When bromine at the tellurium position (site 5 of 10) in Ta4Te10W (Cm, no. 8) (1/30 substitution) is calculated with r2SCAN+rVV10, the lattice parameter along the a axis is 6.318 Å, the lattice parameter b is 3.648 Å, the c is 35.02 Å, the avg. dopant–NN distance (3 neighbors) is 2.690 Å and the volumetric strain based on volume per atom is -0.441 %.
We ran HSE06+D3 on a two-dimensional structure of Bi2SSe2 (R3m, no. 160) (2-layer stack) and found that its cleavage energy E_cl is 0.24 J/m^2.
When tin at the gallium position in AlGaRu4Sc2 (P4/mmm, no. 123) (1/4 substitution) is calculated with PBEsol, the density of states within about 0.4 eV of the Fermi energy is 1.001 states/eV per atom.
We ran HSE06 on AlAs2Ga3P2 (P-4m2, no. 115) and found that its calculated maximum gap around the Fermi energy is 2.041 eV and its calculated HOMO-LUMO energy gap ΔE_HL is 2.041 eV.
We ran N12 on a (11-20)-oriented As2AuCs3K2 surface (R-3m, no. 166) (thickness t = 8.9 Å) (remark: doubtful) and found that its WF is 1.92 eV.
When a (100)-oriented GeHfO4 surface (P-42_1m, no. 113) (thickness t = 11.6 Å) is calculated with HISS, the calculated minimum direct band gap is 5.843 eV.
We ran rev-vdW-DF2 on a (010)-oriented NTaV2 surface (C2/m, no. 12) (thickness t = 8.7 Å) and found that its density of states within about 0.2 eV of the Fermi energy is 0.840 states/eV per atom.
We ran r2SCAN on a (010)-oriented Bi2CaIn2Sn surface (Pmc2_1, no. 26) (thickness t = 10.7 Å) and found that its WF is 2.56 eV.